DFT results

r2SCAN+rVV10 predicts that arsenopyrite-type RuSbTe (P21/c, No. 14) (remark: without LO-TO splitting) has a highest optical phonon frequency at Γ of 258 cm-1.

DFT-r2SCAN gives Na2Al2SeS3 (Fmm2, No. 42) (remark: without LO-TO splitting) a highest optical phonon frequency at Γ of 486 cm-1.

DFT-r2SCAN predicts that CsKSn2O3 (Cm, No. 8) (remark: without LO-TO splitting) has a highest optical phonon frequency at Γ of 655 cm-1.

DFT-r2SCAN gives double perovskite Ba2LuTaO6 (remark: without LO-TO splitting) a highest optical phonon frequency at Γ of 825 cm-1.